Calculated properties

Within r²SCAN+rVV10, NF3 (P213) is found to have a bulk modulus of 8 GPa.
the barium cerium selenide Ba3CeSe7 (Imm2) was studied in r²SCAN+rVV10, where its bulk modulus equals 42 GPa.
NiP (Fm-3m) was studied in r²SCAN, where its bulk modulus equals 62 GPa.
intermetallic Fe2Pd (Fd-3m) was studied in r²SCAN, where its bulk modulus equals 173 GPa.